Simulation summary

With r2SCAN, we obtain for interstitial O near the interface of amorphous Al2O3 on bixbyite In2O3(001) (0.4 Å into the amorphous Al2O3 from interface 2, bonded to 2 Al + 1 In at charge +2, bonded to 4 Al at charge -2) (remark: one site in one model; one charge is only metastable; the glass itself may hold the carrier; the defect moves or rebonds away from this site; its depth differs with its charge; the same calculation in HSE06 missed its lab check) a +1/0 thermodynamic transition level with respect to the VBM of bixbyite In2O3 of 0.34 eV.